{"compound": "low-density non-crystalline InGaZnO4 (mass density 4.75 g/cm³)", "system": "O atom (bonded to 1 In, 1 Ga and 1 Zn; 2.90 Å from the defect) at an O vacancy holding two H (charge +2; as one H on metal and a hydroxyl; the missing O was bonded to 2 In and 1 Ga; nearest metals Ga at 1.7 Å, In at 2.0 Å, In at 2.3 Å, In at 3.6 Å and Zn at 4.6 Å)", "method": "r²SCAN", "remark": "not checked against measurements; a learned potential made the glass; without the cell's charged background, about 0.2 eV higher per unit of positive charge; with the core hole its sign may differ", "ΔEB(O 1s, initial state) with respect to the pristine-film O average [eV]": -0.44, "O 1s BE shift (initial state only, same atom, defective minus pristine) [eV]": 0.11}